compound & symmetry & case & theory & remark & result \\
\hline
trigonal Hf$_2$SnSSe$_5$ & P3m1 & (0001) biaxial strain, ε = +1% & r2SCAN+D3(BJ) & - & orientationally averaged effective hole mass (harmonic average) 0.323 m₀; E$_{strained}$ − E$_{unstrained}$ 2.213 meV atom⁻¹; average of the two in-plane principal stresses (tension taken as positive) 1.471 GPa \\
hexagonal Fe$_2$CoPd & P$\bar{6}$m2 & - & EAM (force field) & - & lowest ω$_{opt}$(Γ) (< 0 if imaginary) 68.80 cm⁻¹ \\
rhombohedral TlRbSn$_2$O$_3$ & R$\bar{3}$m & - & DD-PBE0 & - & optical absorption threshold at 10 per micron 2.409 eV; R(589 nm) 22.82 %; 589 nm refractive index 2.829; optical extinction coefficient at a wavelength of 589 nm 0.037; 193 nm refractive index 1.800; optical extinction coefficient at a wavelength of 193 nm 1.110 \\
triclinic Ga$_2$TeSe$_2$ & P1 & (001) biaxial strain, ε = +2.4% & GLLB-SC & - & electron effective mass 0.19 m₀ \\
monoclinic C$_9$H$_9$ClO$_3$ & P2$_1$ & - & rVV10 & - & orientationally averaged effective hole mass (harmonic average) 2.615 m₀ \\
orthorhombic KPrCdSe$_3$ & Cmcm & - & HISS & - & highest spin magnetic moment among all atomic sites 1.992 μB \\
tetragonal Mg$_5$NiIn & P4/mmm & (001) biaxial strain, ε = +0.75% & HSE06 & - & N(E) within ~0.2 eV of E$_F$ 0.289 states/eV per atom \\
SnPbGe2 & Pmc21 & - & SevenNet-0 (machine-learned potential) & - & V/N 32.0 Å³ per atom \\
trigonal Ba$_2$Ag$_6$In & P$\bar{3}$m1 & - & r²SCAN & - & N(E) within ~0.2 eV of E$_F$ 0.430 states/eV per atom \\
rhombohedral ordered GeS$_{0.2}$Se$_{0.6}$Te$_{0.2}$ & R3m & - & SevenNet-l3i5 (machine-learned potential) & doubtful: it relaxed to a cell whose proportions differ from the given one's by over 8% & ΔE$_f$ -0.19 eV atom⁻¹ \\
orthorhombic Pt$_7$Ni$_5$ & Pmm2 & ε$_{biax}$ = +2% in the (010) plane, all other strains zero & PET-OMat-S (machine-learned potential) & - & E$_{strained}$ − E$_{unstrained}$ 15.51 meV atom⁻¹; average of the two in-plane principal stresses (tension taken as positive) 8.586 GPa \\
monoclinic Ca$_2$ZrPbO$_6$ & P2$_1$/c & - & SevenNet-0 (machine-learned potential) & - & elastic Debye temperature θ$_D$ 452.7 K \\